r2SCAN meta-GGA gives an O atom (bonded to 1 In and 2 Ga; 2.80 Å from the defect) at interstitial H (charge -1; as H on metal; nearest metals Ga at 1.8 Å, In at 1.8 Å, Zn at 2.9 Å, In at 3.0 Å and In at 3.3 Å) in amorphous phase of In-Ga-Zn-O with 3:1:2 cation stoichiometry (remark: such values missed their lab check; a learned potential made the glass; usually not the lowest form at this charge) a C_Q(¹⁷O) of 5.19 MHz and an EFG tensor asymmetry of 0.68.